Calculated properties

amorphous Te₃₃.₃₃O₆₆.₆₇, H_O / HSE (remark: this method missed its lab check; a learned potential made the glass) / 1σ site-to-site variation in the vertical trap level above E_V, charge state change 0 to +1 0.16 eV / 1σ site-to-site variation in the vertical trap level above E_V, charge state change 0 to -1 0.21 eV / 1σ site-to-site variation in the vertical trap level above E_V, charge state change -1 to 0 0.54 eV
amorphous Sc2O3, Yb on Sc's site / HSE (remark: this method missed its lab check; a learned potential made the glass) / 1σ site-to-site variation in the vertical trap level above E_V, charge state change -1 to 0 0.19 eV
amorphous La₂₀Al₂₀O₆₀, Hf_La / HSE (remark: this method missed its lab check; a learned potential made the glass) / 1σ site-to-site variation in the vertical trap level above E_V, charge state change 0 to +1 0.14 eV / 1σ site-to-site variation in the vertical trap level above E_V, charge state change -1 to 0 1.16 eV
amorphous Hf₃₃.₃₃O₆₆.₆₇, C_O / HSE (remark: this method missed its lab check; a learned potential made the glass; only 3 of 6 sites gave a value) / 1σ site-to-site variation in the vertical trap level above E_V, charge state change +2 to +1 1.07 eV